First-principles data

1. amorphous oxide with a metal composition of In:Ga:Zn = 2:1:1, O atom (neighbours In at 2.08 Å (which has 6 O), In at 2.15 Å (4 O), In at 2.15 Å (5 O), In at 2.57 Å (5 O); 3.49 Å from the defect) at an O vacancy (charge 0; the missing O was bonded to 4 In; nearest metals In at 1.9 Å, In at 2.2 Å, In at 2.6 Å, In at 2.7 Å and Zn at 3.2 Å): LAK with a full core hole on r²SCAN geometries (remark: such values missed their lab check; a learned potential made the glass) change in oxygen K-edge X-ray absorption onset energy from that of the same atom without the defect 0.01 eV, O K-edge NEXAFS centroid shift referenced to the same atom without the defect 0.11 eV
2. amorphous oxide with a metal composition of In:Ga:Zn = 5:1:6, O atom (bonded to 2 In and 2 Zn; 2.70 Å from the defect) at interstitial H (charge +1; as a hydroxyl; nearest metals Zn at 2.5 Å, Zn at 2.6 Å, In at 2.6 Å, In at 2.6 Å and In at 2.8 Å): r2SCAN meta-GGA (remark: such values missed their lab check; a learned potential made the glass) ¹⁷O quadrupolar coupling constant C_Q 2.28 MHz, EFG asymmetry parameter η 0.74
3. ZrO<sub>2</sub>:Y,W (12.5 and 6.25 cat%, respectively) in the monoclinic P21/c phase, stress-free, one quasi-random Zr26Y4W2O64 cell: HSE06 hybrid DFT ε<sub>r</sub>^S (static, mean) 20.6, minimum principal value of the static relative permittivity tensor at fixed strain 16.6, intermediate principal clamped static permittivity ε^S 21.5, maximum principal value of the clamped static dielectric tensor (constant strain) 23.7
4. Si–Sc pair (neutral atoms, isolated), lowest electronic state found, relative to the separate atoms: scalar-relativistic PBE0 (remark: not checked against measurements) interaction energy at a separation of 1.6 Å 4.398 eV, interaction energy at a separation of 1.8 Å 0.677 eV, interaction energy at a separation of 2 Å -0.977 eV, interaction energy at a separation of 2.2 Å -1.708 eV
5. interstitial hydrogen in amorphous indium gallium zinc oxide (In:Ga:Zn = 1:4:1), 174-atom sample no. 3, Fermi level at the conduction band minimum, against ½H2: r2SCAN meta-GGA (remark: a learned potential made the glass; not checked against measurements; includes a lasting rearrangement of the glass) formation energy of a hydroxyl with two nearby trapped electrons at the most stable site in charge state -1 0.12 eV
6. InGaZnO<sub>4</sub> in the amorphous phase, O atom (neighbours Ga at 1.97 Å (which has 4 O), Zn at 2.04 Å (4 O), Zn at 2.09 Å (4 O), In at 2.17 Å (4 O); 3.3 Å from the defect) at an O vacancy holding one H (charge 0; as H on metal; the missing O was bonded to 2 In, 1 Ga and 1 Zn; nearest metals Ga at 2.1 Å, In at 2.2 Å, Zn at 2.3 Å, In at 2.3 Å and Zn at 3.3 Å): HSE06 on r²SCAN geometries (remark: a learned potential made the glass; the structure isn't a minimum in HSE06; it may ionize in a larger cell; this form is never the stable one in HSE06) site-projected s spin magnetisation (PAW sphere) 0.006 electrons, p contribution to the atom's net spin in its projector augmented-wave (PAW) sphere 0.045 electrons
7. Mo (110), bare, GaCl3 adsorbed on a full inhibitor layer of (dimethylamino)trimethylsilane (bound by SiMe3(NMe2) → SiC5H14N* + ½ H2; 2.0 per nm²), 1.54 nm² cell: r²SCAN+rVV10 (remark: not checked against measurements) molecular adsorption energy (negative if bound) -2.13 eV
8. α-cristobalite SiO2(101) with 4.9 single silanols per nm², O atom (in C5H7HfO2; bonded to H and Hf; accepting an H bond from O, donating an H bond to O; one of 2 alike) of the adsorbed product of the step O-Hf(C5H5)(NMe2)(OH)* + H2O → O-Hf(C5H5)(OH)2* + HNMe2 (earlier: HfCp(NMe2)3 binds at O-H and loses NMe2 as HNMe2, then H2O replaces the grafted group's NMe2 with OH, releasing HNMe2), coverage 0.61 per nm²: r²SCAN ΔSCF on r²SCAN+rVV10 geometries (remark: its lab check passed, but had no case like this; the product may have lower forms) BE(O 1s) relative to E<sub>vac</sub> of the surface prior to adsorption (single-line experimental calibration) 537.36 eV, XPS chemical shift of O 1s from the substrate component -0.61 eV, initial-state component of the O 1s binding energy shift with respect to the substrate line -0.40 eV, final-state contribution to the O 1s core-level shift relative to the substrate peak -0.21 eV